Compound; Symmetry; Method; Remark; Conduction-band effective mass [m_0]
cubic Mg₆ZrO₈; Fm-3m, no. 225; DFT-PBEsol; -; 0.36
rhombohedral CsRbK₂MgAs₂; R3m, no. 160; BLYP; -; 0.23
tetragonal Cd₄ZnSeTe₄; I-4m2, no. 119; DFT-r2SCAN; -; 0.09
triclinic NaAgHgGeSSe₃; P1, no. 1; DFT-r2SCAN; -; 0.14
TeSe3O8; Pm; DFT-PBEsol; doubtful; 1.50
Zr2N2O; I4/mmm; DFT-PBEsol; doubtful; 0.32
cubic Zr₄Rh₄BiSb₃; P-43m, no. 215; DFT-PBEsol; -; 1.66
ilmenite-type calcium metaplumbate; -; DFT-HSE06; -; 0.38